Calculated properties

r2SCAN+rVV10 run on a single Ru adatom at an A step (with a square microfacet), with Ge in every third site of its edge, of Ru(0001) (remark: the program warned about an electronic state; functionals disagree on its spin; the slab's magnetism may be an artefact; the added element's arrangement is assumed) finished: adatom energy at the step bottom relative to the terrace = -1.221 eV
r2SCAN+rVV10 run on a single Cu adatom at an A step (with a square microfacet), with Zn in every second site of its edge, of Cu(111) (remark: the added element's arrangement is assumed) finished: adatom energy at the step bottom relative to the terrace = -0.671 eV
r2SCAN+rVV10 run on a single Rh adatom at a B step (with a triangular microfacet), with Sb in every second site of its edge, of Rh(111) (remark: the adatom is metastable, as it's lower once it enters or rearranges the surface; the slab's magnetism may be an artefact; the added element's arrangement is assumed) finished: adatom energy at the step bottom relative to the terrace = -0.798 eV
RPBE run on single Au adatom at a close-packed step on vicinal Mo(110) finished: adatom energy at the step bottom relative to the terrace = -0.275 eV